Within rev-vdW-DF2, Mg substituting for one Ru atom in the first layer of the Ru(101̄1) surface is found to have a Mg height above the topmost atoms of the clean surface of 0.52 Å, a deviation of the magnesium atom from the regular lattice position of 0.54 Å, a d_min(Mg–Ru) of 2.74 Å, a Bader charge of the magnesium atom of 1.37 e and a maximal displacement magnitude among host atoms of 0.10 Å.